When Ru2CoAgAl6 [Amm2, #38] is calculated with HSE06 hybrid DFT, the density of states within about 0.2 eV of the Fermi level is 0.263 states/eV per atom. We ran MS-PBEl on TiNb5NiPt [Pmm2] and found that its density of states within about 0.2 eV of the Fermi level is 0.782 states/eV per atom. We ran DFT (PBEsol) on TiFe2Al [P4/mmm, #123] and found that its density of states within about 0.2 eV of the Fermi level is 1.146 states/eV per atom, its mean Fermi velocity is 1.990 10⁵ m/s, its spin polarisation near the Fermi level is -47.59 % and its largest spin moment on one atom is 0.339 μB. When ZrV2C2 [Immm] is calculated with SCAN+rVV10, the density of states within about 0.2 eV of the Fermi level is 0.366 states/eV per atom. We ran HLE17 on MoMn3 [Cmcm, #63] (remark: doubtful) and found that its density of states within about 0.2 eV of the Fermi level is 1.048 states/eV per atom, its spin polarisation near the Fermi level is -38.35 % and its largest spin moment on one atom is 3.404 μB. In experiments on Ir (Fm-3m), the shear modulus is 214 GPa, the Young's modulus is 515 GPa (fcc), the C11 is 600 GPa (single crystal, 294 K) and the C12 is 242 GPa (single crystal, 300 K). We ran DFT-LDA on Ir and found that its density of states within about 0.2 eV of the Fermi level is 0.875 states/eV per atom, its mean Fermi velocity is 8.271 10⁵ m/s, its shear modulus (Hill average) is 237.5 GPa, its Young's modulus (Hill average) is 596.4 GPa, its elastic constant C11 is 634.8 GPa and its elastic constant C12 is 293.2 GPa. When epsilon-Ti2N [P42/mnm] (+2.4% biaxial strain in the (100) plane, other dimensions held) is calculated with r2SCAN meta-GGA, the density of states within about 0.2 eV of the Fermi level is 0.484 states/eV per atom, the energy relative to the unstrained cell is 21.12 meV/atom and the mean in-plane stress, positive in tension is 10.94 GPa. When CaPd5 [F-43m, #216] (on the lattice of SrPd5) is calculated with r2SCAN meta-GGA, the density of states within about 0.2 eV of the Fermi level is 0.686 states/eV per atom. We ran PBEsol+SOC on Ru7Al [Fm-3m] (remark: doubtful) and found that its density of states within about 0.2 eV of the Fermi level is 1.159 states/eV per atom. We ran rev-vdW-DF2 on Pd2Si [P-62m] (-2% biaxial strain in the (10-10) plane) and found that its density of states within about 0.2 eV of the Fermi level is 0.206 states/eV per atom. When MoN [P63/mmc, #194] (-1% biaxial strain in the (11-20) plane) is calculated with HSE06 hybrid DFT, the density of states within about 0.2 eV of the Fermi level is 0.274 states/eV per atom, the energy relative to the unstrained cell is 5.261 meV/atom and the mean in-plane stress, positive in tension is -8.721 GPa. We ran rSCAN on FeRu7 [Fm-3m] (on the lattice of TiRu7) and found that its density of states within about 0.2 eV of the Fermi level is 1.001 states/eV per atom, its spin polarisation near the Fermi level is -0.13 % and its largest spin moment on one atom is 2.826 μB. We ran BEEF-vdW on NbFe2B4 [Immm] and found that its density of states within about 0.2 eV of the Fermi level is 0.578 states/eV per atom, its spin polarisation near the Fermi level is -59.58 % and its largest spin moment on one atom is 1.056 μB. We ran rev-vdW-DF2 on HfSnS2Te2 [P-3m1] (-1% biaxial strain in the (0001) plane) and found that its density of states within about 0.2 eV of the Fermi level is 0.221 states/eV per atom and its mean in-plane stress, positive in tension is -1.083 GPa. We ran mTASK on VReSe3Te [Pm, #6] (-3% biaxial strain in the (001) plane, other dimensions held) and found that its density of states within about 0.2 eV of the Fermi level is 0.210 states/eV per atom. We ran HSE06 hybrid DFT on Ru4RhNi [P3m1, #156] and found that its density of states within about 0.2 eV of the Fermi level is 0.709 states/eV per atom. We ran r2SCAN meta-GGA on Fe6BSi2 [P-62m, #189] (+1.5% biaxial strain in the (0001) plane) and found that its density of states within about 0.2 eV of the Fermi level is 0.410 states/eV per atom, its spin polarisation near the Fermi level is -49.53 %, its largest spin moment on one atom is 2.490 μB, its energy relative to the unstrained cell is 5.068 meV/atom and its mean in-plane stress, positive in tension is 4.836 GPa. When NbTi4Mo5 [P4/mmm, #123] is calculated with DFT (PBEsol), the density of states within about 0.2 eV of the Fermi level is 1.404 states/eV per atom. We ran TM on AsSb2Se4 [R-3m, #166] (on the lattice of AsSb2Te4) (remark: doubtful: a control may not isolate what it is meant to, or may not be quite as described) and found that its density of states within about 0.2 eV of the Fermi level is 0.340 states/eV per atom. We ran r2SCAN meta-GGA on VRe [Imma] and found that its density of states within about 0.2 eV of the Fermi level is 0.490 states/eV per atom, its mean Fermi velocity is 5.891 10⁵ m/s, its shear modulus (Hill average) is 152.4 GPa, its Young's modulus (Hill average) is 390.8 GPa, its Poisson's ratio (Hill average) is 0.282 and its longitudinal speed of sound in a polycrystal is 5.941 km/s. When Hf3Co2Ag3 [P-62m] is calculated with r2SCAN+rVV10, the density of states within about 0.2 eV of the Fermi level is 0.578 states/eV per atom. We ran DFT (PBEsol) on URhSn5 [P4/mmm, #123] and found that its density of states within about 0.2 eV of the Fermi level is 1.437 states/eV per atom, its spin polarisation near the Fermi level is 54.78 % and its largest spin moment on one atom is 2.142 μB. When Y3Pd2In3 [P-62m, #189] (-1.6% biaxial strain in the (0001) plane) is calculated with DFT (PBEsol), the density of states within about 0.2 eV of the Fermi level is 0.655 states/eV per atom and the mean in-plane stress, positive in tension is -1.770 GPa. When ordered Ta0.6Nb0.4C [Immm, #71] is calculated with DFT-LDA, the density of states within about 0.2 eV of the Fermi level is 0.336 states/eV per atom.